Computed values

Compound; Case; Functional; Remark; ¹⁷O quadrupole coupling C_Q (eQV_zz/h) [MHz]; Quadrupolar asymmetry
InGaZnO4 (amorphous, quench rate = 270 K/ps); "O atom (neighbours Zn at 1.87 Å (which has 3 O), Ga at 1.94 Å (5 O), In at 2.18 Å (6 O), Ga at 2.20 Å (5 O); 2.79 Å from the defect) at an O vacancy (charge +2; the missing O was bonded to 1 Ga and 2 Zn; nearest metals Zn at 2.2 Å, Zn at 2.4 Å, Ga at 2.5 Å, Ga at 2.7 Å and Ga at 2.7 Å)"; HSE06 on r²SCAN geometries; "such values missed their lab check; a learned potential made the glass; includes a lasting rearrangement of the glass"; 0.97; 0.49